* amorphous InGaZnO4 generated with a cooling rate of 3 K/ps, Zn atom (bonded to 4 O; 3.94 Å from the defect) at an O vacancy holding one H (charge -1; as H on metal; the missing O was bonded to 2 In and 1 Ga; nearest metals Ga at 1.5 Å, In at 1.8 Å, In at 2.3 Å, Zn at 3.1 Å and Zn at 3.2 Å): DFT-r2SCAN (remark: such values missed their lab check; a learned potential made the glass; it may ionize in a larger cell; metals trap two of the electrons, and in HSE06 such forms are almost never as stable as charge +1) quadrupole coupling C_Q of ⁶⁷Zn 11.4 MHz, field-gradient asymmetry η 0.06